Relaxed structures from a DFT study of a regular Si-O bond near the interface of Al2O3 on Si(001)

They can include metastable forms and reference structures, such as a clean host or a free molecule. Learned potentials proposed many of the starting structures, and made any amorphous part.

A reaction's end (Al54FH5O93Si104), relaxed in r2SCAN:
257
Lattice="10.8885 0 0 0 10.8885 0 0.0498 0.3116 31.9149" pbc="T T T"
O 4.08 7.099 0.083
Si 8.387 2.579 0.546
Si 0.276 5.305 0.5
Si 5.145 5.923 0.52
Si 6.038 10.44 0.484
Si 2.607 3.21 0.644
Si 7.776 8.775 0.608
Si 10.72 0.429 0.681
Si 3.082 8.26 0.681
Si 6.901 1.335 1.841
Si 9.616 4.162 1.848
Si 1.426 6.967 1.78
Si 6.857 6.977 1.804
Si 1.482 1.56 1.907
Si 9.527 9.69 1.875
Si 4.143 4.342 1.961
Si 4.35 9.679 1.976
Si 5.558 2.846 3.135
Si 8.262 5.597 3.129
Si 2.89 0.169 3.198
Si 0.084 8.316 3.152
Si 8.252 0.137 3.337
Si 0.068 2.859 3.286
Si 2.753 5.666 3.286
Si 5.595 8.27 3.339
Si 6.918 4.222 4.512
Si 9.613 6.956 4.537
Si 1.475 9.682 4.516
Si 4.206 1.538 4.575
Si 9.633 1.504 4.646
Si 1.438 4.248 4.615
Si 4.166 6.959 4.639
Si 6.93 9.637 4.684
Si 0.137 0.134 5.93
Si 2.83 2.88 5.941
Si 8.269 2.898 5.939
Si 0.081 5.614 5.944
Si 5.557 5.566 5.915
Si 2.815 8.345 5.941
Si 5.546 0.157 5.962
Si 8.304 8.284 5.987
Si 1.48 1.499 7.304
Si 6.933 1.518 7.3
Si 4.207 4.228 7.288
Si 9.629 4.248 7.317
Si 6.912 6.92 7.31
Si 1.47 6.967 7.295
Si 4.177 9.678 7.319
Si 9.676 9.674 7.3
Si 8.306 0.146 8.649
Si 5.579 2.885 8.638
Si 2.855 5.599 8.637
Si 2.827 0.141 8.68
Si 0.109 2.864 8.659
Si 8.28 5.595 8.689
Si 0.135 8.334 8.657
Si 5.552 8.3 8.664
Si 4.242 1.502 9.964
Si 9.639 1.504 10.05
Si 1.498 4.233 9.988
Si 6.926 4.223 10.037
Si 4.207 6.928 10.049
Si 9.65 7.006 10.001
Si 6.947 9.662 10.004
Si 1.466 9.666 10.058
Si 5.608 0.17 11.332
Si 2.9 2.853 11.297
Si 0.135 5.64 11.3
Si 0.093 0.129 11.427
Si 8.254 2.853 11.414
Si 5.61 5.588 11.422
Si 2.837 8.292 11.397
Si 8.296 8.327 11.409
Si 1.569 1.495 12.65
Si 9.636 4.322 12.627
Si 4.273 9.676 12.647
Si 4.268 4.138 12.708
Si 6.906 1.471 12.817
Si 1.458 6.925 12.755
Si 6.992 6.946 12.808
Si 9.577 9.701 12.847
Si 0.218 3.003 13.804
Si 2.916 5.509 13.981
Si 2.927 10.991 14.009
Si 0.045 8.268 14.13
Si 5.626 8.399 14.063
Si 5.541 2.795 14.215
Si 8.351 5.548 14.189
Si 8.218 0.195 14.301
Si 9.816 1.785 15.238
Si 4.268 6.929 15.227
Si 1.526 4.184 15.325
Si 1.525 9.647 15.307
Si 6.973 4.134 15.548
Si 4.114 1.418 15.59
Si 9.626 6.958 15.648
Si 6.735 9.665 15.75
Si 0.57 0.595 16.324
Si 2.732 8.069 16.542
Si 2.2 2.29 16.58
Si 5.793 5.84 16.632
Si 0.528 5.786 16.681
Si 8.538 2.939 16.956
Si 7.994 8.101 17.03
O 1.608 6.974 17.064
F 8.595 1.242 17.242
O 6.914 6.869 17.305
Si 5.16 11.001 17.298
H 7.315 0.901 17.486
H 0.109 0.341 17.721
H 4.986 5.279 17.733
O 3.598 8.624 17.768
O 6.461 0.95 17.989
O 0.403 5.046 18.141
O 2.131 2.383 18.251
O 8.531 8.756 18.402
O 8.434 3.404 18.482
O 4.387 11.002 18.745
Al 0.929 3.634 19.237
Al 1.571 0.857 19.265
O 1.455 10.028 19.272
Al 3.681 8.241 19.451
O 5.392 7.624 19.58
Al 6.958 0.835 19.736
O 0.255 2.031 19.668
O 2.344 4.661 19.684
Al 1.061 6.056 19.728
O 8.686 0.569 19.833
O 5.251 4.753 19.842
O 7.853 5.592 19.9
Al 6.182 6.144 20.036
O 2.176 7.463 19.967
Al 8.595 9.559 19.981
O 10.628 7.238 20.086
Al 7.715 3.771 20.154
O 6.549 2.393 20.33
O 6.782 10.043 20.288
Al 0.815 8.787 20.351
O 0.033 4.736 20.493
Al 4.154 10.979 20.52
Al 3.781 4.444 20.616
O 2.676 1.031 20.659
Al 9.825 1.562 20.714
Al 9.117 6.556 20.74
O 4.149 9.272 20.848
O 10.145 9.632 20.838
Al 5.914 8.636 21.036
O 8.088 8.071 21.123
O 9.061 3.096 21.24
O 4.029 3.034 21.662
O 5.238 0.712 21.817
O 6.043 6.683 21.783
O 3.362 5.539 22.042
O 10.612 0.922 22.122
Al 2.598 2.035 22.085
Al 5.777 2.533 22.062
O 6.89 4.076 22.089
O 1.354 9.216 22.139
Al 10.476 4.36 22.167
O 1.381 3.318 22.259
O 9.052 5.642 22.289
Al 10.616 10.017 22.543
Al 4.627 6.471 22.786
O 6.162 9.139 22.779
O 7.305 1.673 22.905
Al 8.173 8.437 22.905
Al 6.613 10.933 22.923
Al 8.278 3.122 23.014
Al 2.126 4.727 23.014
Al 7.213 5.564 23.131
O 0.67 5.664 23.059
O 9.959 8.328 23.233
O 8.295 10.216 23.262
O 2.056 1.076 23.436
O 3.946 7.927 23.374
Al 2.408 8.765 23.431
O 10.024 3.129 23.542
Al 0.267 1.705 23.707
O 5.24 2.727 23.966
O 5.458 5.553 23.999
Al 10.862 7.012 23.988
O 7.612 7.148 23.98
Al 4.95 9.191 24.302
O 10.669 10.824 24.307
O 2.926 4.08 24.42
O 7.904 4.335 24.36
O 5.707 10.848 24.517
O 1.432 7.868 24.615
O 3.195 9.858 24.637
Al 4.692 4.197 24.71
Al 9.048 10.471 24.86
Al 2.164 0.466 25.145
Al 5.055 1.441 25.113
O 10.214 6.16 25.386
O 0.971 2.022 25.468
Al 8.836 5.06 25.624
Al 7.35 7.672 25.669
O 5.672 8.309 25.686
O 8.494 9.043 25.732
O 3.435 1.607 25.763
Al 2.259 3.178 25.908
O 8.519 0.62 26.198
Al 1.938 8.407 26.257
O 1.44 10.196 26.445
O 4.434 4.345 26.49
O 1.814 4.944 26.519
O 7.685 6.101 26.471
O 5.861 2.042 26.576
O 9.842 4.229 26.843
O 3.427 7.445 26.792
Al 0.248 5.729 26.939
Al 3.343 5.705 27.09
Al 7.329 1.382 27.197
O 0.749 7.504 27.221
Al 8.191 9.748 27.398
Al 5.151 8.115 27.452
Al 4.685 2.866 27.683
O 7.216 8.289 27.732
Al 0.386 10.867 27.732
O 2.689 2.928 27.787
Al 9.654 2.974 28.019
O 9.914 9.723 27.965
O 7.942 2.649 28.203
Al 7.585 6.587 28.2
O 7.017 10.893 28.224
O 5.618 6.538 28.272
O 10.582 1.506 28.362
O 4.644 9.429 28.413
Al 10.603 8.133 28.518
O 9.405 6.882 28.559
O 0.503 5.214 28.701
O 4.397 1.354 28.774
O 3.283 5.29 28.88
O 1.777 10.936 28.92
Al 2.67 1.542 28.963
O 5.569 3.773 28.959
Al 1.883 4.195 28.991
Al 5.424 10.762 29.133
O 7.936 5.216 29.311
Al 4.977 5.396 29.427
Al 7.248 3.634 29.549
Al 9.79 5.4 29.634
O 9.898 3.51 29.704
O 1.62 2.662 29.948
O 0.553 8.571 29.906
Al 10.819 2.049 30.196
Al 1.407 9.931 30.367
O 5.716 10.949 30.839
O 0.392 0.401 31.03
O 5.55 5.538 31.028
H 8.25 8.723 31.135
O 7.535 3.151 31.164
O 10.302 6.025 31.165
H 3.49 2.927 31.475
O 2.662 9.614 31.46
O 9.796 1.968 31.88
O 1.557 4.591 31.887

A reaction's end (Al54FH5O93Si104), relaxed in HSE06:
257
Lattice="10.8885 0 0 0 10.8885 0 0.0498 0.3116 31.9149" pbc="T T T"
O 1.44 4.244 0.066
O 4.028 7.097 0.122
Si 0.227 5.294 0.536
Si 5.103 5.928 0.533
Si 6.001 10.431 0.509
Si 8.371 2.581 0.556
Si 10.694 0.452 0.691
Si 2.553 3.195 0.716
Si 3.032 8.254 0.721
Si 7.734 8.776 0.665
Si 6.865 1.344 1.847
Si 1.375 6.965 1.814
Si 6.797 6.983 1.848
Si 9.557 4.171 1.885
Si 9.493 9.712 1.9
Si 1.424 1.56 1.977
Si 4.107 4.35 1.986
Si 4.301 9.684 2.002
Si 2.844 0.169 3.241
Si 5.52 2.852 3.155
Si 8.203 5.604 3.168
Si 0.037 8.328 3.179
Si 0.004 2.872 3.333
Si 2.711 5.673 3.313
Si 8.208 0.154 3.356
Si 5.54 8.283 3.376
Si 6.858 4.232 4.548
Si 4.16 1.555 4.6
Si 1.386 4.264 4.645
Si 9.56 6.973 4.563
Si 1.422 9.689 4.555
Si 9.566 1.519 4.691
Si 4.106 6.975 4.676
Si 6.882 9.659 4.707
Si 5.497 5.582 5.948
Si 0.079 0.146 5.963
Si 5.497 0.18 5.988
Si 2.778 2.896 5.964
Si 8.199 2.913 5.983
Si 0.028 5.635 5.971
Si 8.252 8.304 6.01
Si 2.756 8.357 5.983
Si 1.422 1.522 7.327
Si 4.14 4.25 7.321
Si 9.57 4.268 7.338
Si 6.855 6.945 7.331
Si 1.406 6.987 7.338
Si 4.123 9.707 7.341
Si 9.616 9.69 7.337
Si 6.858 1.541 7.352
Si 2.769 0.168 8.702
Si 8.25 0.171 8.683
Si 0.049 2.888 8.68
Si 5.489 2.911 8.69
Si 2.79 5.617 8.675
Si 8.221 5.616 8.705
Si 5.499 8.333 8.679
Si 0.069 8.351 8.704
Si 4.135 1.541 10.027
Si 1.42 4.255 10.025
Si 9.581 7.008 10.04
Si 6.883 9.695 10.032
Si 9.586 1.534 10.078
Si 6.862 4.256 10.056
Si 4.153 6.966 10.056
Si 1.411 9.703 10.082
Si 5.543 0.217 11.351
Si 2.766 2.877 11.381
Si 8.193 2.889 11.425
Si 0.06 5.642 11.356
Si 5.554 5.64 11.43
Si 2.784 8.325 11.404
Si 8.231 8.346 11.426
Si 0.051 0.171 11.46
Si 4.19 4.204 12.687
Si 9.552 4.322 12.695
Si 4.204 9.725 12.651
Si 1.426 1.545 12.799
Si 6.845 1.528 12.827
Si 1.405 6.962 12.757
Si 6.924 6.991 12.842
Si 9.542 9.713 12.83
Si 10.861 2.971 14.034
Si 2.845 5.553 13.984
Si 2.889 0.141 14.051
Si 10.909 8.31 14.135
Si 5.559 8.468 14.071
Si 8.171 0.184 14.243
Si 5.475 2.904 14.18
Si 8.285 5.593 14.224
Si 4.179 7.016 15.218
Si 1.461 4.221 15.331
Si 1.47 9.7 15.341
Si 9.519 1.684 15.492
Si 4.117 1.511 15.56
Si 6.849 4.232 15.574
Si 9.628 6.982 15.644
Si 6.79 9.737 15.685
Si 0.493 0.638 16.369
Si 2.169 2.326 16.551
Si 5.731 6.001 16.624
Si 2.7 8.159 16.589
Si 0.538 5.838 16.715
Si 7.993 2.726 17.047
Si 8.028 8.173 16.976
Si 5.624 0.481 17.084
O 1.597 7.039 17.112
O 6.899 6.999 17.24
O 7.037 1.36 17.503
H 0.178 0.354 17.802
H 4.914 5.624 17.782
O 3.603 8.71 17.796
F 4.973 3.217 17.888
O 2.103 2.398 18.212
O 0.445 5.078 18.165
O 8.571 8.803 18.351
O 8.388 3.31 18.48
H 5.13 3.833 18.641
O 5.231 0.383 18.723
Al 0.977 3.645 19.238
Al 1.591 0.876 19.254
O 1.471 10.053 19.291
Al 7.037 0.878 19.4
Al 3.719 8.251 19.448
O 8.791 0.59 19.623
O 0.332 2.051 19.724
O 2.397 4.668 19.688
Al 1.107 6.064 19.732
O 5.412 7.57 19.66
O 5.254 4.718 19.79
O 7.889 5.54 19.87
Al 8.659 9.604 19.92
O 2.223 7.478 19.991
Al 6.233 6.096 20.081
O 10.666 7.234 20.081
Al 7.775 3.71 20.159
O 6.619 2.318 20.29
O 6.933 10.138 20.295
Al 4.42 0.237 20.384
Al 0.847 8.792 20.353
O 2.875 1.079 20.489
O 0.099 4.731 20.5
Al 9.85 1.529 20.663
Al 3.799 4.436 20.658
Al 9.143 6.541 20.705
O 4.278 9.424 20.652
O 10.16 9.622 20.828
Al 6.006 8.741 20.931
O 8.088 8.043 21.062
O 9.12 3.067 21.217
O 4.114 3.023 21.658
O 6.125 6.511 21.82
O 5.272 0.723 21.866
Al 2.707 1.963 22.022
O 10.616 0.888 22.088
Al 5.863 2.486 22.051
O 6.951 4.014 22.055
Al 10.502 4.354 22.149
O 3.41 5.514 22.067
O 1.371 9.198 22.129
O 1.48 3.244 22.253
O 9.09 5.624 22.251
Al 10.625 9.993 22.537
O 6.202 9.112 22.701
Al 4.688 6.449 22.802
O 7.383 1.64 22.907
Al 8.203 8.395 22.854
Al 6.675 10.909 22.874
Al 8.342 3.09 22.995
Al 2.169 4.668 23.016
Al 7.244 5.531 23.097
O 0.716 5.612 23.053
O 9.992 8.281 23.195
O 8.339 10.167 23.239
O 2.11 0.991 23.349
O 3.99 7.943 23.274
Al 2.434 8.744 23.409
O 10.088 3.116 23.501
Al 0.341 1.692 23.625
O 7.648 7.123 23.949
O 5.313 2.71 23.967
O 5.492 5.537 24.034
Al 10.903 6.976 23.961
O 7.964 4.317 24.321
Al 4.986 9.176 24.255
O 10.701 10.804 24.278
O 2.974 4.076 24.439
O 5.755 10.812 24.472
O 1.473 7.831 24.589
O 3.224 9.807 24.63
Al 4.743 4.163 24.714
Al 9.083 10.438 24.839
Al 2.194 0.433 25.091
Al 5.108 1.403 25.083
O 1.039 1.993 25.382
O 10.269 6.128 25.367
Al 8.879 5.044 25.596
Al 7.381 7.651 25.633
O 5.7 8.285 25.639
O 3.477 1.561 25.693
O 8.537 9.006 25.706
Al 2.327 3.119 25.879
O 8.521 0.559 26.192
Al 1.978 8.39 26.231
O 7.728 6.084 26.439
O 1.477 10.182 26.433
O 4.485 4.306 26.489
O 5.882 1.985 26.576
O 1.856 4.877 26.584
O 9.871 4.205 26.82
O 3.463 7.414 26.76
Al 0.28 5.71 26.929
Al 3.409 5.678 27.075
Al 7.353 1.34 27.203
O 0.787 7.485 27.202
Al 5.194 8.096 27.419
Al 8.221 9.728 27.362
Al 4.732 2.835 27.689
O 2.751 2.86 27.741
O 7.236 8.266 27.682
Al 0.423 10.846 27.725
O 9.944 9.707 27.928
Al 9.676 2.96 28.003
O 7.967 2.623 28.184
O 5.646 6.511 28.244
Al 7.615 6.568 28.164
O 7.056 10.858 28.24
O 10.617 1.5 28.335
O 4.691 9.402 28.389
O 9.428 6.874 28.543
Al 10.628 8.121 28.489
O 0.512 5.205 28.689
O 4.433 1.328 28.79
Al 1.909 4.176 28.849
O 3.324 5.253 28.85
O 1.794 10.93 28.933
Al 2.706 1.525 28.964
O 5.608 3.755 28.963
Al 5.456 10.726 29.14
O 7.961 5.204 29.284
Al 5.009 5.38 29.419
Al 7.293 3.618 29.536
Al 9.811 5.393 29.625
O 9.903 3.496 29.685
O 1.647 2.686 29.887
O 0.543 8.594 29.883
Al 10.856 2.063 30.18
Al 1.39 9.94 30.382
O 5.708 10.902 30.854
O 0.399 0.435 31.044
O 5.522 5.57 31.033
O 7.542 3.163 31.163
O 10.291 5.999 31.171
H 8.21 8.713 31.199
H 3.403 2.876 31.546
O 2.608 9.604 31.502
O 9.79 1.991 31.892

A reaction's end (Al54FH5O93Si104), relaxed in HSE06:
257
Lattice="10.8885 0 0 0 10.8885 0 0.0498 0.3116 31.9149" pbc="T T T"
O 1.442 4.249 0.06
O 4.024 7.097 0.118
Si 0.228 5.298 0.533
Si 5.098 5.93 0.531
Si 5.996 10.438 0.506
Si 8.367 2.582 0.552
Si 10.689 0.453 0.691
Si 2.551 3.198 0.715
Si 3.03 8.256 0.718
Si 7.728 8.782 0.659
Si 6.86 1.349 1.844
Si 1.371 6.969 1.811
Si 6.792 6.988 1.841
Si 9.554 4.176 1.878
Si 9.485 9.715 1.897
Si 1.419 1.565 1.973
Si 4.101 4.355 1.987
Si 4.297 9.689 1.997
Si 2.837 0.172 3.234
Si 5.513 2.856 3.152
Si 8.198 5.61 3.157
Si 0.03 8.331 3.174
Si 10.885 2.875 3.327
Si 2.703 5.677 3.311
Si 8.199 0.157 3.353
Si 5.533 8.286 3.369
Si 6.852 4.241 4.537
Si 1.412 9.695 4.547
Si 4.151 1.558 4.595
Si 1.376 4.268 4.64
Si 9.55 6.977 4.556
Si 9.556 1.525 4.685
Si 4.099 6.981 4.67
Si 6.871 9.661 4.7
Si 5.491 5.587 5.938
Si 0.069 0.152 5.956
Si 5.485 0.181 5.981
Si 2.767 2.899 5.958
Si 8.188 2.923 5.973
Si 0.017 5.638 5.964
Si 8.241 8.308 6.003
Si 2.745 8.364 5.974
Si 1.409 1.526 7.323
Si 6.843 1.552 7.334
Si 4.132 4.254 7.308
Si 9.559 4.273 7.333
Si 6.843 6.949 7.324
Si 1.395 6.994 7.325
Si 4.106 9.713 7.337
Si 9.601 9.697 7.325
Si 2.749 0.171 8.701
Si 8.239 0.194 8.662
Si 0.039 2.894 8.676
Si 5.468 2.905 8.679
Si 2.782 5.625 8.656
Si 8.207 5.618 8.699
Si 5.484 8.338 8.671
Si 0.053 8.356 8.689
Si 4.106 1.547 10.03
Si 6.846 4.243 10.036
Si 1.421 4.264 10.009
Si 4.134 6.97 10.046
Si 9.57 7.014 10.027
Si 6.862 9.729 9.997
Si 9.576 1.54 10.075
Si 1.384 9.706 10.076
Si 5.517 0.221 11.345
Si 0.066 5.65 11.334
Si 2.74 2.886 11.393
Si 8.177 2.889 11.42
Si 5.53 5.618 11.398
Si 2.755 8.327 11.394
Si 8.219 8.395 11.372
Si 0.032 0.176 11.466
Si 4.157 9.738 12.64
Si 4.18 4.196 12.7
Si 9.566 4.325 12.659
Si 6.905 7.023 12.727
Si 6.821 1.527 12.823
Si 1.392 1.557 12.821
Si 1.39 6.963 12.764
Si 9.514 9.721 12.833
Si 2.818 5.536 13.996
Si 5.484 8.387 13.991
Si 2.88 0.169 14.072
Si 10.79 2.955 14.069
Si 8.337 5.729 14.077
Si 10.899 8.332 14.139
Si 5.485 2.911 14.198
Si 8.107 0.158 14.253
Si 4.127 7.01 15.249
Si 1.441 4.19 15.335
Si 6.919 4.435 15.364
Si 1.43 9.743 15.351
Si 9.383 1.698 15.542
Si 4.165 1.464 15.62
Si 9.632 6.991 15.646
Si 6.701 9.592 15.594
Si 0.415 0.67 16.384
Si 2.169 2.295 16.562
Si 5.72 5.978 16.6
Si 2.656 8.192 16.597
Si 0.539 5.824 16.715
Si 7.894 3.049 16.981
Si 7.986 8.125 16.972
O 1.572 7.048 17.116
Si 5.593 0.215 17.176
F 6.331 2.514 17.223
O 6.868 6.957 17.312
O 7.252 0.451 17.745
H 5.008 5.296 17.699
H 7.849 10.567 17.665
H 0.15 0.346 17.819
O 3.585 8.733 17.794
O 2.121 2.377 18.227
O 0.449 5.065 18.164
O 8.499 8.913 18.303
O 8.36 3.335 18.475
O 5.105 0.385 18.779
Al 0.977 3.639 19.249
Al 1.577 0.866 19.275
O 1.478 10.041 19.283
Al 3.72 8.247 19.445
Al 7.031 0.771 19.562
O 5.406 7.583 19.628
O 0.313 2.051 19.719
O 2.408 4.654 19.68
Al 1.125 6.056 19.724
O 8.784 0.535 19.805
O 5.333 4.717 19.824
O 7.912 5.553 19.886
O 2.233 7.467 19.984
Al 8.664 9.543 19.999
Al 6.25 6.117 20.054
O 10.68 7.227 20.051
Al 7.705 3.721 20.156
O 6.609 2.284 20.302
Al 4.356 0.199 20.44
Al 0.869 8.779 20.358
O 6.906 10.046 20.371
O 2.824 1.055 20.542
O 0.097 4.744 20.507
Al 3.856 4.418 20.601
Al 9.857 1.549 20.715
Al 9.193 6.496 20.72
O 4.24 9.38 20.71
O 10.2 9.588 20.851
Al 5.951 8.666 21.011
O 8.164 8.016 21.084
O 9.101 3.084 21.22
O 4.104 3.012 21.648
O 6.126 6.614 21.797
O 5.267 0.705 21.88
Al 2.686 1.982 22.041
O 3.432 5.506 22.03
O 10.657 0.887 22.106
Al 5.848 2.48 22.056
O 6.938 4.026 22.057
O 1.404 9.194 22.14
O 1.463 3.264 22.246
Al 10.525 4.34 22.166
O 9.11 5.611 22.279
Al 10.663 9.989 22.548
Al 4.69 6.445 22.779
O 6.196 9.108 22.754
O 7.379 1.638 22.908
Al 8.248 8.383 22.869
Al 6.679 10.898 22.89
Al 8.338 3.094 22.99
Al 2.193 4.68 22.989
Al 7.259 5.535 23.101
O 0.737 5.62 23.056
O 10.025 8.286 23.228
O 8.35 10.16 23.239
O 3.997 7.921 23.306
O 2.116 1.017 23.382
Al 2.455 8.74 23.427
O 10.086 3.101 23.51
Al 0.338 1.682 23.663
O 5.311 2.709 23.962
O 5.509 5.529 23.999
Al 0.04 6.973 23.978
O 7.668 7.117 23.956
O 7.965 4.313 24.327
Al 5.002 9.172 24.274
O 10.706 10.804 24.294
O 2.981 4.078 24.421
O 5.772 10.815 24.499
O 1.492 7.833 24.609
O 3.244 9.818 24.633
Al 4.749 4.169 24.701
Al 9.086 10.434 24.842
Al 2.216 0.439 25.111
Al 5.119 1.409 25.088
O 1.044 1.996 25.413
O 10.277 6.126 25.374
Al 8.884 5.043 25.598
Al 7.39 7.648 25.639
O 3.492 1.575 25.712
O 5.711 8.277 25.656
O 8.54 9.006 25.712
Al 2.333 3.136 25.879
O 8.531 0.56 26.195
Al 1.988 8.389 26.25
O 7.734 6.082 26.445
O 1.493 10.182 26.441
O 4.487 4.314 26.478
O 5.896 2.001 26.573
O 1.862 4.888 26.568
O 9.876 4.205 26.824
O 3.472 7.418 26.775
Al 0.286 5.71 26.934
Al 3.409 5.681 27.076
Al 7.361 1.343 27.201
O 0.795 7.485 27.214
Al 5.204 8.095 27.432
Al 8.227 9.73 27.367
Al 4.734 2.838 27.681
O 2.754 2.874 27.749
O 7.248 8.267 27.698
Al 0.428 10.85 27.724
O 9.952 9.708 27.929
Al 9.683 2.96 28.005
O 7.975 2.623 28.187
Al 7.623 6.567 28.17
O 7.059 10.863 28.238
O 10.621 1.499 28.34
O 5.657 6.512 28.252
O 4.696 9.402 28.397
O 9.438 6.868 28.542
Al 10.632 8.122 28.495
O 0.523 5.199 28.692
O 4.436 1.33 28.781
Al 1.919 4.176 28.871
O 3.329 5.258 28.852
O 1.797 10.933 28.936
Al 2.71 1.527 28.962
O 5.611 3.756 28.958
Al 5.46 10.731 29.138
O 7.966 5.203 29.289
Al 5.014 5.38 29.42
Al 7.295 3.617 29.533
Al 9.818 5.39 29.625
O 9.91 3.496 29.689
O 1.654 2.681 29.896
O 0.542 8.595 29.892
Al 10.86 2.061 30.181
Al 1.391 9.943 30.382
O 5.706 10.915 30.852
O 0.396 0.434 31.047
O 5.519 5.565 31.036
O 7.539 3.16 31.159
O 10.293 6.004 31.168
H 8.205 8.721 31.193
H 3.408 2.88 31.549
O 2.611 9.61 31.501
O 9.785 1.991 31.892
